DFT results

compound & space group & theory & formation enthalpy [eV per atom] & measured \\
\hline
Ho6OsO12 & R-3 & DFT-r2SCAN & -3.38 & - \\
GeH4 & P212121 & r²SCAN+D4 & 0.10 & - \\
PtRhTe3 & R-3m & r²SCAN+rVV10 & -0.41 & - \\
KSbP2Se6 & P21 & r²SCAN+rVV10 & -0.44 & - \\
Sc3Mg2Pd3 & P4/mmm & DFT-r2SCAN & -0.65 & - \\
CaGd2Te4 & I-42d & DFT-r2SCAN & -1.66 & - \\
HgCd2S3 & Cmc21 & DFT-r2SCAN & -0.61 & - \\
GaSb & - & r²SCAN+rVV10 & -0.21 & formation enthalpy -41.8 kJ/mol (298 K) \\
CuCrF6 & R-3 & DFT-r2SCAN & -2.42 & - \\
NaScTe2 & R-3m & DFT-HSE06 & -1.39 & - \\
Ag7Hf6F31 & R-3 & r²SCAN0 & -3.31 & - \\
Nb2RuAl3 & P63/mmc & DFT-r2SCAN & -0.54 & - \\
Bi8Te3 & R-3m & r²SCAN+D4 & -0.12 & - \\
monoclinic Bi2O3 & - & HSEsol & -1.17 & formation enthalpy -577 kJ/mol (298 K) \\
CaRhSi2 & Cmcm & DFT-r2SCAN & -0.78 & - \\
Ca3ZnO & Cmcm & DFT-r2SCAN & -1.25 & - \\
Mg2As2O7 & C2 & DFT-r2SCAN & -2.05 & - \\
Ba2LuO4 & I4/mmm & DFT-r2SCAN & -2.98 & - \\
Pr2SbO2 & I4/mmm & DFT-PBEsol & -2.58 & - \\
K2NaCl3 & P-3m1 & DFT-HSE06 & -2.02 & - \\
Li5InS4 & P21/m & r²SCANh & -1.34 & - \\
CeRu2Si2 & I4/mmm & DFT-PBEsol & -0.87 & - \\
K2SrCdP2 & Pmc21 & DFT-r2SCAN & -0.73 & - \\
SrGaAsO & P63mc & DFT-r2SCAN & -1.80 & - \\
AgAl8 & I4/mmm & DFT-r2SCAN & 0.03 & - \\
YPt8P2 & C2/m & DFT-r2SCAN & -0.71 & - \\
LaZnAl3 & I4mm & DFT-r2SCAN & -0.47 & - \\
Bi25FeO40 & P23 & r²SCAN+U & -1.36 & - \\
Mg3V2O8 & Cmce & r²SCAN+U+rVV10 & -2.76 & - \\
Er2(SO4)3 & Pbcn & DFT-HSE06 & -2.28 & - \\
La3NiGa & C2/m & DFT-r2SCAN & -0.38 & - \\
Mg2Si2Sb3P & C2 & r²SCANh & -0.22 & - \\